Ru(HF₂)F₃ in C2/c, no. 15 | r2SCAN+rVV10 shifted to the HSE06 gap | threshold energy for direct absorption of 1 per micrometer: 3.42 eV | calculated absorption threshold measured from the band-gap energy: 0.10 eV | threshold energy for direct absorption of 10 per micrometer: 4.02 eV | direct-transition absorption coefficient α(589 nm): 0.00 per μm | limiting efficiency of a 0.5-micrometre-thick solar cell based on the direct absorption spectrum: 1.0 %